With optB88-vdW, we obtain for Hf₂Co₄Si₃Ge (Amm2) (remark: doubtful: it includes the strain energy of another functional's geometry) an alloy formation enthalpy from the I4/mmm parent compounds Co₂HfSi₂ and Co₂HfGe₂ of 0.921 meV per atom.